Computed values

[r2SCAN] La3RhO6 [R-3], (14-50) face, LaO2 termination above LaRhO2, from the bulk band edges: E_vac − E_VBM = 3.57 eV